DFT results

Zr2Mn2CGe2(100) surface (I4/mmm, tetragonal), t_film = 5.7 Å | HSE06 | net magnetic moment 1.2 μB/atom
Fe2Ge, thin (10-10)-oriented layer, thickness t ≈ 11 Å | BLYP | net magnetic moment 1.4 μB/atom
Al2MnWO8 (Cmmm), (010) surface, 9.7 Å film | HSE06 | net magnetic moment 0.2 μB/atom
FeMnLaSi2 (I-4m2, tetragonal) | PBEsol | net magnetic moment 0.5 μB/atom